Computed values

- orthorhombic Bi2Se3 (Pnma), Br on Se's site, site 4c at 0.22 0.25 0.3: DFT-HSE06 (remark: further charges may be stable) transition level above valence band (+1/0) 1.53 eV, transition level below conduction band (+1/0) 0.00 eV